{"formula": "Bi₂CoO₂F₄", "sg": "#64", "xc": "r2SCAN+rVV10", "ΔHf [eV atom⁻¹]": -2.10}
{"formula": "MnCo₃B", "sg": "#221", "xc": "r²SCAN", "ΔHf [eV atom⁻¹]": 0.02}
{"formula": "Cs₅AuSn₄", "sg": "#115", "xc": "r²SCAN", "ΔHf [eV atom⁻¹]": -0.30}
{"formula": "LiMnVF6", "sg": "P42nm", "xc": "GGA-PBE", "ΔHf [eV atom⁻¹]": -2.71}
{"formula": "UCo3B2", "sg": "P6/mmm", "xc": "r²SCAN", "ΔHf [eV atom⁻¹]": -0.35}
{"formula": "LuNiC", "sg": "#131", "xc": "r²SCAN", "ΔHf [eV atom⁻¹]": -0.49}
{"formula": "P₂S₂F₃", "sg": "#8", "xc": "r2SCAN+D4", "ΔHf [eV atom⁻¹]": -1.48}
{"formula": "Ba₆Pr₂Ga₄O₁₅", "sg": "#36", "case": "ISPIN = 1", "xc": "r²SCAN", "ΔHf [eV atom⁻¹]": -2.81}
{"formula": "KCuF₂", "sg": "#141", "xc": "HSE06", "ΔHf [eV atom⁻¹]": -1.98}
{"formula": "RbAuTe", "sg": "#51", "xc": "r²SCAN", "ΔHf [eV atom⁻¹]": -0.78}
{"formula": "Lu₂CI₂", "sg": "#166", "xc": "rev-vdW-DF2", "ΔHf [eV atom⁻¹]": -1.01}
{"formula": "Cs2HgSe2", "sg": "Pbam", "xc": "GGA-PBE", "ΔHf [eV atom⁻¹]": -0.90}